Simulation summary

DFT (PBEsol) run on Cu impurity at the coincidence-matched Ru(0001)/Ta(110) (bcc) heterointerface, solute coverage 1 atom per 0.76 nm², 6:5 coincidence cell, 19.5° rotation, Ta strained 0.2% and -1.8% (remark: the same calculation in r2SCAN missed its lab check; an idealized interface, with no sites tried inside the Ta; the conductor would break within itself first) finished: Rice-Wang embrittlement energy per solute atom, signed negative for embrittlers and positive for cohesion enhancers, solute ending up on the Ta fracture surface = -0.40 eV
RPBE run on nitrogen at the Σ3 (111)[1-10] symmetric tilt grain boundary in fcc copper, 0.66 nm² per solute atom (remark: only its sign in r2SCAN was checked against measurements) finished: Δ(2γ_int) per solute atom in the Rice-Wang model, solute at its most stable site on either fracture surface (negative = embrittling) = -0.63 eV
RPBE run on Cu substituting for Si at the Σ5 (310)[001] symmetric tilt grain boundary in fluorite NiSi2, one solute atom per 0.92 nm² (remark: not checked against measurements; the fracture surfaces are metastable; the cut leaves faces that lie above the crystal's plain ones) finished: Δ(2γ_int) per solute atom in the Rice-Wang model, solute at its most stable site on either fracture surface (negative = embrittling) = -0.31 eV
RPBE run on Sc at the symmetric [1-100] tilt grain boundary with (11-21) boundary plane in hcp Ru, 0.84 nm² per solute atom (remark: only its sign in r2SCAN was checked against measurements) finished: Δ(2γ_int) per solute atom in the Rice-Wang model, solute at its most stable site on either fracture surface (negative = embrittling) = -1.45 eV
RPBE run on S-doped Ag Σ5 (310)[001] symmetric tilt grain boundary (fcc), 1.07 nm² per solute atom (remark: only its sign in r2SCAN was checked against measurements) finished: Δ(2γ_int) per solute atom in the Rice-Wang model, solute at its most stable site on either fracture surface (negative = embrittling) = -0.80 eV
r2SCAN meta-GGA run on Cl substituting for Al at the coincidence interface of Al-terminated θ-CuAl2(001) with Ti(0001), solute coverage 1 atom per 1.08 nm², 3:15 coincidence cell, 15° rotation, Ti strained 0.1% and -3.6% (remark: this method missed its lab check; an idealized interface, with no sites tried inside the Ti; the partner has distorted; the host has moments that may be an artifact; the interface was relaxed in a higher electronic state; the conductor would break within itself first) finished: Rice-Wang embrittlement energy per solute atom, signed negative for embrittlers and positive for cohesion enhancers, solute ending up on the Ti fracture surface = -2.52 eV, ΔW_sep per unit area, solute staying with the Ti slab on separation = -0.37 J/m^2
DFT (PBEsol) run on Ru at the coincidence interface of Cu(111) with Ru(0001), solute coverage 1 atom per 0.72 nm², 13:12 coincidence cell, 16.1° rotation, Ru strained -2.7% and -2.7% (remark: the same calculation in r2SCAN missed its lab check; an idealized interface, with no sites tried inside the Ru; the conductor would break within itself first) finished: Rice-Wang embrittlement energy per solute atom, signed negative for embrittlers and positive for cohesion enhancers, solute ending up on the Cu fracture surface = 0.55 eV
RPBE run on P substituting for Al at the Σ5 (210)[001] symmetric tilt grain boundary in L1_2-Al3Sc, 1.12 nm² per solute atom (remark: not checked against measurements) finished: Δ(2γ_int) per solute atom in the Rice-Wang model, solute at its most stable site on either fracture surface (negative = embrittling) = -0.75 eV
RPBE run on W-segregated Ru(0001)/α-quartz SiO2(0001) coincidence interface, O-terminated, area per solute 0.82 nm², supercell with 13:4 surface cells, rotation angle 13.9°, in-plane strains in SiO2 of -0.9% and -0.9% (remark: the same calculation in r2SCAN missed its lab check; an idealized interface, with no sites tried inside the SiO2; the fracture surfaces are metastable; the bare oxygen-rich face may have a lower form) finished: Rice-Wang embrittlement energy per solute atom, signed negative for embrittlers and positive for cohesion enhancers, solute ending up on the Ru fracture surface = 0.83 eV
DFT (PBEsol) run on In at the Σ11 (332)[1-10] symmetric tilt grain boundary in bcc Mo, one solute atom per 0.93 nm² (remark: only its sign in r2SCAN was checked against measurements) finished: Rice-Wang ΔW_sep per solute, no solute migration to a better surface site after cleavage (< 0 embrittling) = -1.14 eV
RPBE run on interstitial N at the coincidence interface of NiAl(110) with bcc Ta(110), solute coverage 1 atom per 0.70 nm², 2:3 coincidence cell, 0° rotation, Ta strained 0.1% and 0.1% (remark: the same calculation in r2SCAN missed its lab check; an idealized interface, with no sites tried inside the Ta; the conductor would break within itself first) finished: Rice-Wang embrittlement energy per solute atom, signed negative for embrittlers and positive for cohesion enhancers, solute ending up on the Ta fracture surface = -0.55 eV
r2SCAN meta-GGA run on Cl substituting for W at the coincidence interface of tetragonal WSi2(110) with Si-terminated 3C-SiC(111), area per solute 0.71 nm², supercell with 4:9 surface cells, rotation angle 0.2°, in-plane strains in SiC of -1.7% and -2.5% (remark: this method missed its lab check; an idealized interface, with no sites tried inside the SiC) finished: Rice-Wang change in cleavage work per impurity atom (negative when embrittling), impurity left on the WSi2 side of the cleaved interface = -2.92 eV, areal change in work of separation caused by the solute (negative if embrittling), solute on the WSi2 fracture surface = -0.66 J/m^2
r2SCAN meta-GGA run on Cu substituting for Al at the Σ3 (111)[1-10] symmetric tilt grain boundary in RhAl with the CsCl structure, 0.61 nm² per solute atom (remark: not checked against measurements; the fracture surfaces are metastable) finished: Δ(2γ_int) per solute atom in the Rice-Wang model, solute at its most stable site on either fracture surface (negative = embrittling) = 0.61 eV, change in work of separation per unit area (solute at its most stable site on either fracture surface) = 0.16 J/m^2, ΔE_seg,surf vs substitutional site in bulk RhAl, most stable site on either fracture surface, negative if bound = 0.37 eV
RPBE run on Re at the coincidence interface of Mo(110) with O-terminated α-quartz SiO2(0001), one solute atom per 1.19 nm², matched at 17:6 surface cells, rotated by 4.7°, SiO2 strained by -0.9% and -4.3% (remark: the same calculation in r2SCAN missed its lab check; an idealized interface, with no sites tried inside the SiO2; the partner has distorted; the conductor would break within itself first; the fracture surfaces are metastable; the bare oxygen-rich face may have a lower form) finished: Rice-Wang embrittlement energy per solute atom, signed negative for embrittlers and positive for cohesion enhancers, solute ending up on the Mo fracture surface = 0.03 eV
RPBE run on interstitially dissolved N at the [1-10] symmetric tilt Σ3 (111) grain boundary in CsCl-type RuAl, 0.62 nm² per solute atom (remark: not checked against measurements; the fracture surfaces are metastable) finished: Δ(2γ_int) per solute atom in the Rice-Wang model, solute at its most stable site on either fracture surface (negative = embrittling) = -1.92 eV
DFT (PBEsol) run on Sn at the coincidence interface of Cu(111) with bcc Ta(110), one solute atom per 0.78 nm², matched at 14:10 surface cells, rotated by 10.2°, Ta strained by 3.1% and -2.7% (remark: the same calculation in r2SCAN missed its lab check; an idealized interface, with no sites tried inside the Ta; the conductor would break within itself first) finished: Rice-Wang embrittlement energy per solute atom, signed negative for embrittlers and positive for cohesion enhancers, solute ending up on the Cu fracture surface = -0.98 eV
RPBE run on N at the coincidence interface of Ir(111) with N-terminated WC-type TaN(0001), area per solute 1.02 nm², supercell with 16:13 surface cells, rotation angle 13.9°, in-plane strains in TaN of 2.7% and 2.7% (remark: the same calculation in r2SCAN missed its lab check; an idealized interface, with no sites tried inside the TaN; the fracture surfaces are metastable) finished: Rice-Wang change in cleavage work per impurity atom (negative when embrittling), impurity left on the TaN side of the cleaved interface = -0.63 eV
RPBE run on Si replacing Ru at the coincidence heterointerface of RuAl(110) and the Ti-terminated (111) face of TiN, area per solute 1.64 nm², supercell with 13:21 surface cells, rotation angle 11.3°, in-plane strains in TiN of 1.7% and -1.2% (remark: the same calculation in r2SCAN missed its lab check; an idealized interface, with no sites tried inside the TiN; the conductor would break within itself first) finished: Rice-Wang change in cleavage work per impurity atom (negative when embrittling), impurity left on the TiN side of the cleaved interface = -0.07 eV
DFT (PBEsol) run on F at the coincidence boundary between W (001) and TiN (001), area per solute 0.80 nm², supercell with 8:9 surface cells, rotation angle 45°, in-plane strains in TiN of -0.2% and -0.2% (remark: the same calculation in r2SCAN missed its lab check; an idealized interface, with no sites tried inside the TiN) finished: Rice-Wang embrittlement energy per solute atom, signed negative for embrittlers and positive for cohesion enhancers, solute ending up on the W fracture surface = -1.99 eV
RPBE run on Th solute at the CSL-matched Ir(111)‖Ti(0001) interface, solute coverage 1 atom per 1.02 nm², 16:13 coincidence cell, 13.9° rotation, Ti strained 2.7% and 2.7% (remark: the same calculation in r2SCAN missed its lab check; an idealized interface, with no sites tried inside the Ti; the interface's composition is only metastable; a lower structure may exist; the conductor would break within itself first) finished: Rice-Wang embrittlement energy per solute atom, signed negative for embrittlers and positive for cohesion enhancers, solute ending up on the Ti fracture surface = 0.53 eV
DFT (PBEsol) run on B substituting for Si at the coincidence interface of Si-terminated CoSi2(111) with Ru(0001), one solute atom per 0.86 nm², matched at 7:13 surface cells, rotated by 5.2°, Ru strained by 2% and 2% (remark: the same calculation in r2SCAN missed its lab check; an idealized interface, with no sites tried inside the Ru; the conductor would break within itself first) finished: Rice-Wang change in cleavage work per impurity atom (negative when embrittling), impurity left on the CoSi2 side of the cleaved interface = 0.31 eV
RPBE run on boron substituting for silicon at the (211) twin boundary in C11b WSi2, 0.85 nm² per solute atom (remark: not checked against measurements) finished: Δ(2γ_int) per solute atom in the Rice-Wang model, solute at its most stable site on either fracture surface (negative = embrittling) = 0.91 eV
RPBE run on hydrogen at the coincidence-lattice interface of molybdenum (110) with the nitrogen-terminated (111) face of TiN, area per solute 0.98 nm², supercell with 14:13 surface cells, rotation angle 0.8°, in-plane strains in TiN of 0.2% and -2.7% (remark: the same calculation in r2SCAN missed its lab check; an idealized interface, with no sites tried inside the TiN; the fracture surfaces are metastable) finished: Rice-Wang embrittlement energy per solute atom, signed negative for embrittlers and positive for cohesion enhancers, solute ending up on the Mo fracture surface = -0.78 eV
RPBE run on Cl at the coincidence boundary between Cu (001) and TiN (001), area per solute 0.83 nm², supercell with 13:9 surface cells, rotation angle 33.7°, in-plane strains in TiN of 1.5% and 1.5% (remark: the same calculation in r2SCAN missed its lab check; an idealized interface, with no sites tried inside the TiN; a lower, rearranged form on a fracture surface isn't counted; a lower, rearranged form isn't counted) finished: Rice-Wang embrittlement energy per solute atom, signed negative for embrittlers and positive for cohesion enhancers, solute ending up on the Cu fracture surface = -1.83 eV